We ran r²SCAN on Nb substituting for Cu in La2CuO4 (Cmce) (1 in 4) and found that its mean distance between the dopant and its 4 nearest neighbours is 1.979 Å and its per-atom volume change ΔV/V_0 is 12.09 %.

We ran r²SCAN on Se_As (site 1 of 3) in ordered Ga0.375Al0.625As0.375Sb0.625 (Cm, No. 8) (1 in 9) (remark: doubtful: the k-mesh, or the interpolation on it, may be too coarse) and found that its mean distance between the dopant and its 4 nearest neighbours is 2.642 Å and its per-atom volume change ΔV/V_0 is 0.701 %.

We ran r²SCAN on Nb_Si in SiO2 (P6322, No. 182) (1 in 12) (remark: doubtful: the cell's symmetry or starting geometry may have kept it from a lower structure) and found that its mean distance between the dopant and its 4 nearest neighbours is 1.919 Å.

We ran r²SCAN on O_N in Al4NP3 (Cm, No. 8) (16.7% O) (remark: doubtful: the result may have an error that comes from the set-up or the analysis) and found that its mean distance between the dopant and its 4 nearest neighbours is 2.200 Å.

When In_V in LaVO4 (P21/c, No. 14) (1 in 4) is calculated with HSE06, the mean distance between the dopant and its 4 nearest neighbours is 2.105 Å and the per-atom volume change ΔV/V_0 is 6.118 %.

When S substituting for O (site 4 of 6) in Ca2AgTeO6 (P1) (1 in 18) is calculated with PBEsol (remark: doubtful: the result may have an error that comes from the set-up or the analysis), the mean distance between the dopant and its 4 nearest neighbours is 2.572 Å.

We ran r²SCAN on Sn_Ga (site 4 of 4) in In3Ga4P7 (R3m, No. 160) (1 in 12) (remark: doubtful: the k-mesh, or the interpolation on it, may be too coarse) and found that its mean distance between the dopant and its 4 nearest neighbours is 2.577 Å.

When As substituting for Cu in La2Cu2O5 (Pbam) (1 in 8) is calculated with r²SCAN (remark: doubtful: the result may have an error that comes from the set-up or the analysis), the mean distance between the dopant and its 4 nearest neighbours is 1.887 Å.

We ran r²SCAN on Ir substituting for Si in Bi4Si3O12 (I-43d) (1 in 6) and found that its mean distance between the dopant and its 4 nearest neighbours is 1.914 Å and its per-atom volume change ΔV/V_0 is 1.368 %.

When W_Cu in Cu3AsS4 (P-43m, No. 215) (1 in 12) is calculated with r²SCAN, the mean distance between the dopant and its 4 nearest neighbours is 2.225 Å and the per-atom volume change ΔV/V_0 is 4.555 %.

When Ge_Zn (site 2 of 8) in ZnS (P3m1, No. 156) (12.5% Ge) is calculated with HSE06 (remark: doubtful: the cells may differ in a second way, such as a distortion that only some of them made, so their differences needn't come from the stated change), the mean distance between the dopant and its 4 nearest neighbours is 2.690 Å and the per-atom volume change ΔV/V_0 is 1.383 %.

When Ge_Al (site 1 of 2) in In2GaAl3Sb6 (P1, No. 1) (1 in 9) is calculated with r²SCAN (remark: doubtful: the k-mesh, or the interpolation on it, may be too coarse), the mean distance between the dopant and its 4 nearest neighbours is 2.723 Å.

When Se_P (site 1 of 5) in Al3B5P5As3 (P3m1, No. 156) (1 in 15) is calculated with r²SCAN (remark: doubtful: the cells may differ in a second way, such as a distortion that only some of them made, so their differences needn't come from the stated change), the mean distance between the dopant and its 4 nearest neighbours is 2.328 Å.

When Zr_Cu in chalcopyrite CuInTe2 (1 in 8) is calculated with r²SCAN, the mean distance between the dopant and its 4 nearest neighbours is 2.814 Å and the per-atom volume change ΔV/V_0 is 3.652 %.

We ran r²SCAN on I_Cl in teepleite (Na2H4BO4Cl) (1 in 4) (remark: doubtful) and found that its mean distance between the dopant and its 4 nearest neighbours is 2.446 Å.

When P_O (next to 4 La) in pyrochlore La2Ir2O7 (1 in 28) is calculated with r²SCAN (remark: doubtful: a label or description may not fit the structure that was computed), the mean distance between the dopant and its 4 nearest neighbours is 2.166 Å.